Computed values

[r2SCAN+rVV10] HfGeSiO6 (P2): volume = 17.9 Å³ per atom
[GGA-PBEsol] ordered Mg0.5Cd0.5Cu2SiSe4 (Pm, #6), under biaxial strain of -1% in the (001) plane: volume = 21.6 Å³ per atom
[GGA-PBE] tetragonal BaNi2As2 (I4/mmm), +1% uniaxial strain along [001]: electronic density of states at the Fermi level N(E_F) = 0.778 states/eV per atom, E(ε) − E(0) = 0.219 meV atom⁻¹, tension-positive uniaxial stress = 0.341 GPa
[r2SCAN+D3(BJ)] ordered SnS1.75Se0.25 (P3m1, #156), uniaxial strain ∥ [0001]: +3%: CBM effective mass = 0.39 m_0